Computed values

## ReSSe (#160), on the lattice of HfSSe
LDA results
DOS within ~0.2 eV of E_F: 0.561 states/eV per atom
⟨v_F⟩: 3.362 10⁵ m/s

## lanthanum nickel silicide LaNiSi (#109), -2% biaxial strain in the (001) plane
PBE results
DOS within ~0.2 eV of E_F: 0.725 states/eV per atom

## rhenium(VI) chloride (ReCl6) (#148), at 2 GPa
PBEsol results
DOS within ~0.2 eV of E_F: 0.562 states/eV per atom
spin polarization near the Fermi level: 63.67 %
largest on-site spin moment: 0.803 μB

## titanium chromium nitride Ti2CrN3 (#71), +1.6% biaxial strain in the (001) plane, other dimensions held
PBEsol results
DOS within ~0.2 eV of E_F: 0.392 states/eV per atom
spin polarization near the Fermi level: -16.28 %
largest on-site spin moment: 2.057 μB
mean in-plane stress σ_∥ (positive = tensile): 10.43 GPa

## purple plague (AuAl2) (Fm-3m), +1.5% uniaxial strain along [001], other dimensions held
PBE results
DOS within ~0.2 eV of E_F: 0.310 states/eV per atom
⟨v_F⟩: 10.84 10⁵ m/s
strain-induced change in total energy: 1.703 meV/atom
uniaxial stress (tension positive): 1.984 GPa

## ZrHf4CN4 (#160)
PBE results
DOS within ~0.2 eV of E_F: 0.290 states/eV per atom

## Ru-Co compound RuCo (#10)
TPSS results
DOS within ~0.2 eV of E_F: 1.446 states/eV per atom
spin polarization near the Fermi level: -11.55 %
largest on-site spin moment: 1.262 μB

## tantalum arsenide Ta2As3 (#12)
rSCAN results
remark: doubtful: the average over energy may be far from the value at the Fermi level itself, and can even change the other way
DOS within ~0.2 eV of E_F: 0.502 states/eV per atom